Calculated properties

Compound	Symmetry	Theory	Remark	top zone-centre optical mode [cm-1]
tetragonal In₂Cu₃PdZr₂	P4̄m2, No. 115	DFT (PBEsol)	without LO-TO splitting	212